Calculated properties

At the HSE06 ΔSCF level, an O atom (bonded to 3 Al at 1.73 to 1.87 Å; 2.4 Å from the defect's centre; 2.0 Å into the amorphous Al2O3 from the interface) at an O vacancy (charge +2; 1.0 Å into the amorphous Al2O3 from the interface) in a stack of β-phase Ga₂O₃(-201) with an amorphous Al₂O₃ overlayer (remark: atoms' shifts narrowly missed their lab check; one small model of the interface; the glass has partly ordered; includes this model's interface dipole) shows a core-level O 1s binding-energy shift (relative to the mean line inside the β-Ga2O3 without the defect) of 1.45 eV. At the HSE06 hybrid DFT level, the N-Cu pair (N(O)–Cuᵢ) in monoclinic HfO₂ (-1 charge state, spin-1/2, at the O site with 4 Hf neighbors at an average distance of 2.20 Å, near-C1 symmetry) (remark: this charge is never the stable one) shows a net spin on all the Cu atoms of 0.26 electrons, a net spin on all the Hf atoms of 0.39 electrons, a net spin on all the N atoms of 0.01 electrons and a net spin on all the O atoms of 0.34 electrons. According to rev-vdW-DF2, the net reaction RhCl(CO)₂(g) + 2Al(CH₃)₃(g) = RhAl(s) + Al(CH₃)₂Cl(g) + 2CO(g) + 4CH₃(g) (remark: this method missed its lab check, putting depositions too far uphill) has an electronic reaction energy of 4.29 eV, a reaction free energy with each gas at 1 bar (200 °C) of 1.46 eV, a reaction free energy with each gas at 1 bar (300 °C) of 0.95 eV and a reaction free energy with each gas at 1 bar (400 °C) of 0.46 eV. At the optB88-vdW//rev-vdW-DF2 level, Ni(acac)2 adsorbed on Al-terminated NiAl(100) (acac: acetylacetonate) (remark: the same calculation in rev-vdW-DF2 missed its lab check on binding energies) shows a harmonic free energy of adsorption at 10 Pa (200 °C) of -5.28 eV, a harmonic free energy of adsorption at 10 Pa (300 °C) of -4.92 eV and a harmonic free energy of adsorption at 10 Pa (400 °C) of -4.56 eV. According to CCSD(T)//ωB97X-D3(BJ), gaseous CoCp(C2H4) (name: (cyclopentadienyl)(ethylene)cobalt) (remark: not checked against measurements; spin-contaminated) has a vertical ionization energy of 7.41 eV, an adiabatic ionization energy of 6.82 eV, a vertical electron affinity of 0.39 eV, an adiabatic electron affinity of 0.95 eV and an anion vertical detachment energy of 0.94 eV. According to PBEsol on rescaled r2SCAN geometries, a free-standing 0.83 nm thick (101) film of Al3Zr (space group I4/mmm) (D023 structure, 17 atomic layers, both faces Al-terminated and cut 0.49 Å above the next Al layer) (remark: this method missed its lab check on elements' work functions) has a work function of 4.62 eV. At the HSE06 on r2SCAN+rVV10 geometries level, Mg-doped polar orthorhombic Hf₀.₅Zr₀.₅O₂ (Pca2₁) with Mg on 3.12% of cation sites and charge-compensating vacancies on 1.56% of O sites (+1% biaxially strained (001) film, disorder represented by a single Zr₁₆Hf₁₅MgO₆₃ SQS, concerted polarization flip via Pbcm as the oxygens pass between cations from one side of their plane to the other) (remark: not checked against measurements) shows a switching barrier of 178.3 meV per formula unit. At the r2SCAN meta-GGA level, Ta in the Σ5 (001) twist grain boundary of FCC Cu (one segregated atom for every 0.64 nm² of boundary) (remark: not checked against measurements) shows a free-surface segregation energy from a substitutional site in bulk Cu (negative if bound) (solute left where the cleavage finds it) of 0.78 eV. According to r2SCAN on r2SCAN+rVV10 geometries, the reaction Si-O + H2S → Si-SH + H-O of one molecule with one Si-O bond in HfSiO₄ in non-crystalline form (attack at Si with 4 O nearest neighbors, breaking a typical 1.66 Å bond to O, which has 1 Si and 2 Hf neighbors and bond angles of 100° and 101° with that bond) (remark: not checked against measurements; a learned potential made the glass; the search is unsure in glasses with a metal) has an energy of the molecule beside the bond before it reacts (relative to the free gas and the empty glass) of 0.44 eV. At the transition-state theory on HSE06-D3(BJ)//r2SCAN+rVV10 level, the etch step (*O)2SiCl2 + HF(g) → (*O)SiCl2F + *OH (HF breaking the Si-O back bond; once the site has reacted with 1 HCl) on (101) surface of α-cristobalite SiO₂ with 4.9 chlorine atoms per square nanometer (periodic slab with a lateral area of 1.63 nm²) (remark: r2SCAN+rVV10 missed its lab check on barriers) shows a log10 of the rate of crossing the barrier in s⁻¹ (from the gas at 1 Torr, per free site, 25 °C) of -18.1, a log10 of the rate of crossing the barrier in s⁻¹ (from the gas at 1 Torr, per free site, 250 °C) of -9.4, a log10 of the rate of crossing the barrier in s⁻¹ (from the gas at 1 Torr, per free site, 600 °C) of -4.8 and a log10 of the rate constant of crossing the barrier in s⁻¹ (from the adsorbed state, 25 °C) of -11.1. At the transition-state theory on rev-vdW-DF2//r2SCAN+rVV10 level, the etch step (*N)2(*NH)Si(NH2) + HCl(g) → (*N)2(*NH)SiCl + NH3(g) (HCl replacing NH2) on amorphous Si₃N₄ surface terminated with 4.3 NH₂ and 4.3 NH per nm² (Si site with initial Si-N bond lengths of 1.71, 1.71, 1.81 and 1.85 Å, cleavage of the 1.71 Å bond, 1.16 nm² surface cell) (remark: r2SCAN+rVV10 missed its lab check on barriers; a higher saddle may lie on the way; its edge-sharing tetrahedra may be unusually reactive; one patch of a glass that a learned potential made; one site of one small amorphous model; the saddle covers only a later part of the step; the surface is metastable, as it has a lower form) shows a log10 of the rate of crossing the barrier in s⁻¹ (from the gas at 1 Torr, per free site, 250 °C) of -3.1 and a log10 of the rate of crossing the barrier in s⁻¹ (from the gas at 1 Torr, per free site, 600 °C) of -0.9. At the HSE06 hybrid DFT level, Al on La's site next to a vacancy of O in hexagonal La2O3 (space group P-3m1) (charge -2, spin 1, on the O site with 4 La at a mean 2.39 Å, about C1 symmetry, nucleus: La with 7 O at 2.32 to 2.78 Å, 3.84 Å from the atom with the most spin) (remark: hardly checked against measurements for such a metal; the ground state is unsure; probably depends on the cell's size; the orbital term is left out, and may be large; the isotropic part lacks core polarization) shows a principal ¹³⁹La hyperfine value (smallest in size) of 17.8 MHz, a principal ¹³⁹La hyperfine value (middle in size) of 18.5 MHz and a principal ¹³⁹La hyperfine value (largest in size) of 18.8 MHz. According to harmonic transition-state theory on RPBE//rev-vdW-DF2, the reaction Ni(tmeda)Cl2* + Si* → Ni(tmeda)Cl* + SiCl* on Ni/Si-terminated NiSi(010) (axes b < a < c) (tmeda: tetramethylethylenediamine) (remark: may include a sideways shift of the top layer, which this method favours; only an estimate, as no saddle converged; further bonds break past the saddle) has a log10 of the backward rate constant in s⁻¹ (300 °C, per site at unit coverages) of 4.1. According to collision-limit rate theory on ωB97M-V//ωB97X-D3(BJ), the bimolecular gas-phase exchange Hf(CH₃)₂I₂ + Al(CH₃)₃ → Hf(CH₃)₃I + Al(CH₃)₂I (remark: not checked against measurements; no saddle was found, and the real rate may be far lower) has a log10 of an upper bound on the reaction probability per collision (100 °C, high-pressure limit) of -3.2, a log10 of an upper bound on the reaction probability per collision (200 °C, high-pressure limit) of -2.3, a log10 of an upper bound on the reaction probability per collision (300 °C, high-pressure limit) of -1.8 and a log10 of an upper bound on the reaction probability per collision (400 °C, high-pressure limit) of -1.4. According to RPBE on rescaled r2SCAN geometries, a free-standing 1.32 nm thick (0001) film of niobium silicide (NbSi₂) (space group P6₂22, No. 180) (6-atomic-layer film with current flowing along [10-10] at 300 K) (remark: not checked against measurements) has a ballistic conductance per width of 7.39 G₀/nm, a ballistic conductance per cross-sectional area of 0.431 ×10¹⁵ S/m², a ratio to the bulk's ballistic conductance per area of 1.26 and a ratio to the bulk's conductivity (at the same constant relaxation time) of 0.854. At the r2SCAN meta-GGA level, a Ga atom (bonded to 4 O; 3.96 Å from the defect) at interstitial H (charge -1; as a hydroxyl; nearest metals Zn at 2.2 Å, Zn at 2.3 Å, Ga at 2.4 Å, Ga at 2.5 Å and Zn at 2.6 Å) in amorphous Ga-Zn-O with Ga:Zn = 1:1 (remark: not checked against measurements; a learned potential made the glass; metals trap two of the electrons; includes a lasting rearrangement of the glass; without the cell's charged background, about 0.2 eV higher per unit of positive charge; with the core hole its sign may differ) shows an initial-state Ga 1s binding-energy shift (relative to its element's mean in the defect-free film) of 0.23 eV and an initial-state Ga 1s binding-energy shift (relative to the same atom without the defect) of -0.03 eV.